formula; symmetry; system; functional; result
Sn₅Y₈Sb; I4̄; 121Sb Mössbauer spectroscopy; r²SCAN; "isomer shift against InSb (Sb) 1.47 mm/s; quadrupole coupling (Sb) -4.16 mm/s; field gradient Vzz (Sb) 9.48 ×10²¹ V/m²; field gradient's asymmetry (Sb) 0.00"
AgPdLa₂; P2₁/m; -; r²SCAN; "interband ε2 (0.5 eV) 53; interband ε2 (0.75 eV) 40; interband ε2 (1 eV) 29; interband ε2 (1.25 eV) 23; interband ε2 (1.5 eV) 16; interband ε2 (2 eV) 11"
CsNaHgF6; P312; -; r²SCAN shifted to the HSE06 gap; "computed onset above band gap 0.02 eV; onset of direct absorption at 10 per μm 3.51 eV; direct absorption at 589 nm 0.00 per μm; efficiency of an ideal solar cell 0.5 μm thick by direct absorption 4.6 %"
Ba₃As₂O; Pbam; -; r²SCAN+SOC; r2SCAN gap with the coupling 0.72 eV